Simulation summary

With G₀W₀@r²SCAN (with r²SCAN's spin-orbit coupling added), we obtain for Tl$_{2}$WO$_{4}$ (P$\bar{3}$m1) a calculated E$_{g}$^dir (G0W0+SOC) of 5.04 eV and a calculated G₀W₀+SOC gap difference E$_{g}$(direct) − E$_{g}$(fundamental) of 0.20 eV.
In the lab, CsLaZnTe3 (Cmcm) shows a density of 5.248 g/cm³ (orthorhombic, 153 K, calculated from X-ray cell). Calculations on CsLaZnTe$_{3}$ (Cmcm) with r²SCAN+rVV10 yield a crystallographic density D$_{x}$ of 5.22 g/cm^3, an E$_{hull}$ (compound itself excluded from the hull) of -3 meV atom⁻¹ and a cohesion energy of 3.72 eV per atom.
Calculations on La$_{2}$WO$_{6}$ (P2$_{1}$2$_{1}$2$_{1}$) with r2SCAN meta-GGA yield a high-frequency relative permittivity of 4.41, a lowest Γ-point optical vibrational wavenumber of 55 cm⁻¹, a maximum phonon frequency ω$_{max}$ at Γ (with NAC) of 819 cm⁻¹ and a mean wavenumber of the polar vibrational modes of 162 cm⁻¹.
Calculations on 6H-BaGeO$_{3}$ (P6$_{3}$/mmc) with r2SCAN meta-GGA yield a magnetization M of 0.0 μB/atom.
Calculations on CaPO$_{3}$ (C2/m) with r2SCAN meta-GGA yield a static dielectric constant ε$_{0}$ of 7.
Calculations on PrRhAs (I4$_{1}$md) with r2SCAN meta-GGA (remark: 4f moments left out) yield a magnetization M of 0.0 μB/atom.
Calculations on Er2NiGa3 (Cm) with r2SCAN meta-GGA (remark: 4f moments left out) yield a magnetization M of 0.0 μB/atom.
Experiment gives BaGe2 (orthorhombic BaSi2 type, Pnma) a density of 5.14 g/cm³. Calculations on BaGe$_{2}$ (Fd$\bar{3}$m) with r2SCAN meta-GGA yield a crystallographic density D$_{x}$ of 6.18 g/cm^3, an E$_{hull}$ (compound itself excluded from the hull) of 236 meV atom⁻¹, a cohesion energy of 3.66 eV per atom and a density of states at the Fermi level of 0.40 per eV per atom.
Calculations on S2I2 (Aea2) with r2SCAN meta-GGA yield a magnetization M of 0.0 μB/atom.
Calculations on L12 PdPt$_{3}$ with r²SCAN+rVV10 yield an average volume per atom of 15 A^3/atom.
Calculations on PaNS (P4/nmm) with r²SCAN+D4 yield a smallest separation ΔE$_{min}$ to the next band for near-edge hole states of 0.00 eV, an effective hole mass m$_{h}$* along the direction of smallest mass of 0.25 mₑ, a largest principal effective mass of holes of 0.39 mₑ and an energy separation between the highest and second-highest valence bands at the VBM k-point of 0.00 eV.
Calculations on Tl$_{9}$SbTe$_{3}$S$_{3}$ (P1) with r²SCAN+rVV10 yield a formation energy per atom of -0.4 eV per atom.
Calculations on LaRuN$_{2}$ (P4/mmm) with r2SCAN meta-GGA yield a crystallographic density D$_{x}$ of 7.87 g/cm^3 and a density of states at the Fermi level of 0.43 per eV per atom.
With DD-r²SCANH with spin-orbit coupling, we obtain for BaSr$_{2}$GaS$_{4}$Cl (I4/mcm) a calculated bandgap energy of 4.9 eV.
With r2SCAN meta-GGA, we obtain for Ca$_{3}$NiPd (C2/m) a width of the photon-energy range with indefinite permittivity of 0.00 eV, a chroma C* of 5, a CIE L* of 78, a redness (a*) of 1, a b* (yellowness/blueness) of 5 and a lowest principal plasma energy of 2.49 eV.
Calculations on LiPt$_{2}$Zn (Fm$\bar{3}$m) with GGA-PBEsol yield a formation energy per atom of -0.6 eV per atom.